Simulation summary

Within r2SCAN+rVV10 with HSE06 band edges, a BaCl₂(100)/SrCaGe(100) heterostructure is found to have a valence offset (film less substrate) of -5.23 eV and a conduction offset (film less substrate) of 0.166 eV.